DFT results

low-density amorphous structure of InGaZnO4 at 5.24 grams per cubic centimetre, Zn atom (bonded to 5 O at 1.96 to 2.22 Å), defect-free, quenched sample 3; LAK on r²SCAN geometries (remark: such values missed their lab check; a learned potential made the glass); quadrupole coupling C_Q of ⁶⁷Zn: 24.3 MHz
gas-phase reaction Zr(OMe)3(OiPr) → Zr(OH)(OMe)3 + propene; r²SCAN-D4//PBE0-D3(BJ) (remark: not checked against measurements); activation enthalpy at 298 K (one step): 244.0 kJ/mol
low quartz (silica), interstitial B (B_i), charge -1, C1 symmetry; PBEsol at r²SCAN's lattice; bond length B-O (at the defect): 1.315 Å
formation of surface-bound EtCp and one O adatom from the adsorbed ring species cyclo[C(CH2CH3)(O)CHCHCHCH] on Ir(211); harmonic transition-state theory on r²SCAN+rVV10//rev-vdW-DF2 (remark: the same calculation in rev-vdW-DF2 missed its lab check on barriers); log10 of the forward rate constant in s⁻¹ (200 °C): 2.0; log10 of the forward rate constant in s⁻¹ (300 °C): 3.9; log10 of the forward rate constant in s⁻¹ (400 °C): 5.2; log10 of the backward rate constant in s⁻¹ (300 °C, per site at unit coverages): -5.8
amorphous oxide with a metal composition of In:Ga:Zn = 1:2:1, O atom (neighbours Ga at 1.83 Å (which has 4 O), Zn at 1.99 Å (4 O), In at 2.13 Å (5 O)), defect-free, quenched sample 2, rearranged to a lower form, 1 eV broadening, energy scale calibrated to ZnO's measured peak; LAK with a full core hole on r²SCAN geometries (remark: such values missed their lab check; a learned potential made the glass); onset of the O K-edge absorption (where the cross-section reaches 0.25 Mb): 531.80 eV; centroid of the O K-edge absorption (over 528 to 548 eV): 538.27 eV; peak energy of the O K-edge absorption (1st of 2 peaks): 533.2 eV; peak energy of the O K-edge absorption (2nd of 2 peaks): 537.4 eV
CH3CH2CH2CH2 adsorbed on Al-terminated θ-CuAl2(001); RPBE//rev-vdW-DF2 (remark: the same calculation in rev-vdW-DF2 missed its lab check); formation energy (against CH4(g) and H2(g)): 3.04 eV
wurtzite ZnO with Na on 8.33% of the cation sites and Y on 8.33% of the cation sites, stress-free, one quasi-random Zn40Na4Y4O48 cell, single domain; DFT-LDA (remark: the same calculation in r2SCAN+rVV10 missed its lab check); piezoelectric constant d33: 22.4 pm/V; piezoelectric constant d31: -10.5 pm/V; piezoelectric constant d15: -18.2 pm/V; piezoelectric constant d33,f of a clamped film (along c): 9.27 pm/V
GaAs (space group F-43m), Si on Ga's site at the extrinsic stacking fault on (111), charge +1; r²SCAN (VASP) (remark: not checked against measurements; uncertain by about 0.005 eV from the potential step across the fault); segregation energy (on the site nearest the fault plane, negative if bound, from the side of the polar fault on which the guest's energy is lower): -0.015 eV
hydrogenated amorphous SiC with 42 atomic percent hydrogen (simulated as Si40C44H60), reaction Si-H + H2O → Si-OH + H2 of one molecule with one Si-H bond, at one 1.48 Å bond picked as typical, with the attacked Si bonded to H at 1.48, C at 1.92, C at 1.93 and C at 2.03 Å, and the leaving H to 1 Si; rev-vdW-DF2 on r²SCAN+rVV10 geometries (remark: the same calculation in r2SCAN+rVV10 missed its lab check on reaction energies; the glass is a bond-switching model); reaction energy (from the free gas and the empty glass, with the by-product removed to the gas, negative if favourable): -0.59 eV
bare bixbyite-type In2O3(111), reaction In* + HCOOH(g) → In(HCOO)* + H* (on O) at a top In atom (originally bonded to 5 O), 1.78 nm² cell; r²SCAN+rVV10 (remark: not checked against measurements; a state may be metastable); reaction energy of the ligand's uptake: -2.29 eV
H-transfer step from adsorbed CH3CH2CH2C to the Ru(10-11) surface, CH3CH2CH2C* → CH3CH2CHC* + H*; harmonic transition-state theory on RPBE//rev-vdW-DF2; log10 of the forward rate constant in s⁻¹ (200 °C): 8.4; log10 of the forward rate constant in s⁻¹ (300 °C): 9.3; log10 of the forward rate constant in s⁻¹ (400 °C): 9.9; log10 of the backward rate constant in s⁻¹ (300 °C, per site at unit coverages): 8.2
undercoordinated Si atom with one dangling bond and one bond each to Ge, O and Si in the vicinity of the interface of SiO2 with strained Si0.5Ge0.5(001) lattice-matched to Si, 0.7 Å into the Si0.5Ge0.5 from interface 2, total charge 0, reaction: Si• + H2O → Si-OH + H; hybrid DFT (HSE06) (remark: one path at one site in one model; the released atom ends up bonded, not free; not checked against measurements); forward barrier: 0.10 eV; reverse barrier: 1.01 eV; reaction energy (final less initial state): -0.91 eV